When UPdGa (P6̄2m) is calculated with r²SCAN, the total magnetic moment per atom is 0.8 Bohr magnetons per atom.
We ran HSE on Mn₆S₄SeTe (Cm) (+0.5% strain applied along the [001] axis) (remark: not the ground state) and found that its total magnetic moment per atom is 2.5 Bohr magnetons per atom.
We ran LDA+U+SOC on Mn₃WO₆ (R3̄) (remark: not the ground state) and found that its total magnetic moment per atom is 1.5 Bohr magnetons per atom.
When CoNiAgCu (Pmm2) is calculated with TM, the total magnetic moment per atom is 0.5 Bohr magnetons per atom.
When Ni₅PtAl₂ (I4/mmm) is calculated with SCAN+rVV10, the total magnetic moment per atom is 0.2 Bohr magnetons per atom.
We ran WC on FeCo₂Pt (P4/mmm) and found that its total magnetic moment per atom is 1.6 Bohr magnetons per atom.
When MnFeSe₂F₂ (Pm) is calculated with r²SCAN+rVV10, the total magnetic moment per atom is 1.3 Bohr magnetons per atom.
We ran HISS on OsS₂I₁₂ (C2/m) and found that its total magnetic moment per atom is 0.1 Bohr magnetons per atom.